## ReTaS4 (P-6m2, no. 187)
LDA results
DOS near EF (about ±0.2 eV): 0.711 states/eV per atom
largest single-site spin moment (m_max): 0.001 Bohr magnetons

## ordered Ta0.5Nb0.5As0.5P0.5 (Imm2, no. 44), -0.8% uniaxial strain parallel to [010]
r²SCAN results
DOS near EF (about ±0.2 eV): 0.129 states/eV per atom
E_strained − E_unstrained: 0.757 meV/atom
applied uniaxial stress (σ > 0 for tension): -1.809 GPa

## ReNbSi4 (C2/m, no. 12)
r²SCAN results
DOS near EF (about ±0.2 eV): 0.161 states/eV per atom

## Cu2SnGeO6 (R3)
RPBE results
DOS near EF (about ±0.2 eV): 0.575 states/eV per atom
spin polarization around the Fermi energy: -99.80 %
largest single-site spin moment (m_max): 0.621 Bohr magnetons

## Ga2NSb (P-4m2, no. 115)
PBEsol+D3(BJ) results
remark: doubtful
DOS near EF (about ±0.2 eV): 0.338 states/eV per atom

## Sn4Ni3Pd (Pm, no. 6)
PW91 results
DOS near EF (about ±0.2 eV): 0.291 states/eV per atom

## ordered In0.8Ga0.2Sb (R3m, no. 160), under an applied pressure of 3 GPa
LDA results
remark: doubtful
DOS near EF (about ±0.2 eV): 0.021 states/eV per atom

## CeTe3, free-standing 2D crystal, biaxially strained in plane by -1%
r2SCAN+rVV10 results
remark: doubtful
DOS near EF (about ±0.2 eV): 0.424 states/eV per atom
spin polarization around the Fermi energy: 56.40 %